Computed values

crystal  space group  functional  calculated band gap [eV]
GaTi3Zn2  P4/mmm  HSE06  0.00
V2In  I4/mmm  HSEsol  0.00